{"compound": "a-InGaZnO (In:Ga:Zn = 5:1:6) with one O atom replaced by N", "system": "mean over sites, Fermi level at the conduction band minimum, against ½N2 and ½O2", "method": "HSE", "remark": "a learned potential made the glass; not checked against measurements, and a related check on crystals missed", "formation energy in charge state +1 [eV]": 5.15, "formation energy in charge state -1 [eV]": 4.17}
{"compound": "Mo(OH)Cl4(a) → MoCl4(a) + OH(a) on the molybdenum (110) surface", "method": "rev-vdW-DF2", "dTS(Mo-O), breaking bond [Å]": 2.57, "TS imaginary mode frequency with a frozen slab (absolute value) [1/cm]": 245, "q_Bader(ads) at the TS [e]": -1.95, "zero-point energy correction to the forward activation energy [eV]": -0.04}
{"compound": "4H-silicon carbide", "system": "(P(C)–O(i)) defect complex, in its lowest form at each charge", "method": "HSE", "remark": "not checked against measurements", "change in defect formation energy at -1.5% volumetric strain under hydrostatic deformation, charge state -1, Fermi level at the VBM [meV]": 481, "change in defect formation energy at +1.5% volumetric strain under hydrostatic deformation, charge state -1, Fermi level at the VBM [meV]": -468, "E_form(ε_biax = -2%) − E_form(ε_biax = 0), (001) plane, q = -1, EF = EV [meV]": 1044, "E_form(ε_biax = +2%) − E_form(ε_biax = 0), (001) plane, q = -1, EF = EV [meV]": -1195, "formation enthalpy change of the defect in charge state -1 with uniaxial loading along [100] to -1% strain, preferred orientation, Fermi energy at the valence-band edge [meV]": 143, "formation enthalpy change of the defect in charge state -1 with uniaxial loading along [100] to +1% strain, preferred orientation, Fermi energy at the valence-band edge [meV]": -261}
{"compound": "ZrO2", "space_group": "Pca21", "system": "Se on O's site, on the 4a site with 3 Zr + 1 O neighbours at a mean 2.23 Å, in the growth that favours it most, with chemical potentials relative to the elements of -1.51 eV for Se and -4.73 eV for O", "method": "r2SCAN with HSE06 band edges", "remark": "not checked against measurements", "ΔEf(q = +3) with the Fermi energy at the VBM [eV]": -1.80, "ΔEf(q = +2) with the Fermi energy at the VBM [eV]": -0.80, "ΔEf(q = +1) with the Fermi energy at the VBM [eV]": 1.38, "ΔEf(q = 0) with the Fermi energy at the VBM [eV]": 3.28, "formation energy for EF in the middle of the band gap [eV]": 3.28}